| formula | space group | system | functional | remark | result |
|---|---|---|---|---|---|
| monoclinic ZrPtS4 (zirconium platinum sulfide) | P2/m | -3% uniaxial strain along [010] | PBE+D3(BJ) | doubtful | direction-averaged hole mass m_h (harmonic mean) 0.573 m_e |
| orthorhombic Na3LiZn2S4 (sodium lithium zinc sulfide) | Imm2 | +2.4% uniaxial strain along [100] | MACE-MPA-0 (machine-learned potential) | - | average volume per atom 21.5 Å³/atom |